Calculated properties

SrNi2P2 [I4/mmm]; r²SCAN+rVV10; theoretical density 5.36 g cm⁻³; E_hull (compound itself excluded from the hull) 3 meV/atom; atomisation energy per atom 4.65 eV atom⁻¹; density of states at the Fermi level 0.58 per eV per atom
LiMn2F7 [C2/c, No. 15]; r²SCAN+U; mean atomic volume 11.3 A^3/atom
Hf3Co4CuB2 [P4/mbm, No. 127]; DFT (r2SCAN); formation energy -0.39 eV atom⁻¹
Ta5B2P [I4/mcm, No. 140]; DFT (PBE); mean atomic volume 13.8 A^3/atom
rh-diindium trioxide; DFT (PBE); magnetic moment per atom 0.00 μB per atom
CeCo2Ni2Si [Cmmm, No. 65]; DFT (r2SCAN); calculated E_gap 0.00 eV
CoVO3 [Cc, No. 9]; r²SCAN+U; formation energy -1.96 eV atom⁻¹
SmMnB2 [Pnma, No. 62], compare: mixture; RPBE (remark: 4f levels left out); GGA-RPBE atomic volume 12.98 A^3/atom; RPBE formation energy -0.339 eV atom⁻¹
SrGa2S4 [Cccm]; r²SCAN+rVV10; formation energy -1.37 eV atom⁻¹
ZrFe4P2 [P42/mnm, No. 136]; DFT (r2SCAN); theoretical density 6.96 g cm⁻³; E_hull (compound itself excluded from the hull) -23 meV/atom; atomisation energy per atom 5.06 eV atom⁻¹; density of states at the Fermi level 0.54 per eV per atom
Ba2Cu3O4Br2 [I4/mmm, No. 139]; rev-vdW-DF2 (remark: the magnetic order is undecided); magnetic moment per atom 0.07 μB per atom
MnVO3 [Cmcm, No. 63]; r²SCAN+U; theoretical density 3.45 g cm⁻³
CsCuHgSe2 [I-4m2, No. 119]; r²SCAN+rVV10; magnetic moment per atom 0.00 μB per atom
CrB3O6 [Ibam]; DFT (PBE); mean atomic volume 8.3 A^3/atom
MnCrGeO6 [Pnc2, No. 30]; r²SCAN+U; mean atomic volume 9.2 A^3/atom
Zr4Ta2C5 [C2/m, No. 12]; DFT (r2SCAN); formation energy -0.92 eV atom⁻¹